Within r²SCAN+U+rVV10 shifted to the HSE06 gap, Cs2MnI2Br4 [I4/mmm] is found to have a n(E ⊥ c) at 589 nm of 1.68 and a refractive index along the c axis at 589 nm of 2.77.
Within DFT (r2SCAN), WMoB2 [I-4m2] is found to have an elastic modulus c11 of 590 GPa, an elastic modulus c12 of 221 GPa, an elastic modulus c13 of 217 GPa, an elastic modulus c33 of 589 GPa, an elastic modulus c44 of 234 GPa and an elastic modulus c66 of 264 GPa.
Ac2Cs3LaTe6 [No. 12] was studied in r²SCAN+rVV10, where its number of electrons in occupied 5p states per Cs atom equals 6.0, its DOS-weighted average of E − E_VBM over occupied Cs 5p states equals -8.10 eV, its number of electrons in occupied 5d states per La atom equals 1.7, its number of electrons in occupied 4f states per La atom equals 0.2, its DOS-weighted average of E − E_VBM over occupied La 4f states equals -0.56 eV and its number of electrons in occupied 6d states per Ac atom equals 1.8.
Within r²SCAN+rVV10, C7H8AgN3O4 [No. 2] is found to have a closest Ag–N contact distance of 2.11 Å and a closest Ag–O contact distance of 2.23 Å.
ErI6KSn [No. 149] was studied in r²SCAN+rVV10, where its electric field gradient Vzz at I equals -19.9 ×10²¹ V/m², its asymmetry parameter of the electric field gradient at I equals 0.44, its absolute value of the nuclear quadrupole coupling constant of iodine equals 331 MHz and its highest I NQR frequency equals 95.9 MHz.
Within DFT (r2SCAN), BHK2O2 [No. 36] is found to have an electron effective mass along c of 1.6 mₑ, an electron effective mass me* along the a direction of 2.2 mₑ and a conduction-band effective mass along b of 4.3 mₑ.
Within DFT (r2SCAN), Lu2Ru3Si5 [No. 128] is found to have an unscreened intraband plasma energy of 1.83 eV, a minimum unscreened ħω_p over polarizations of 1.44 eV, a lowest volume plasmon energy Ep of 19.81 eV, a total solar absorptance of an opaque surface of 53 %, a luminous transmittance of a 10 nm thick film of 24 % and a hyperbolic window width of 0.00 eV.
Within DFT (r2SCAN), NiRuZnGe [Pmmm] is found to have a DOS at EF of 0.39 per eV per atom.